According to DD-PBE0 on HSE06 geometries, the point defect Br_O in monoclinic HfO2 (space group P2_1/c) (charge state 0, total spin 1/2, O site with CN = 3 (avg. O–Hf 2.08 Å), point group ≈ C1) has a summed spin population Σρ(Br) of 0.01 electrons, a summed spin population Σρ(Hf) of 0.67 electrons and a summed spin population Σρ(O) of 0.32 electrons.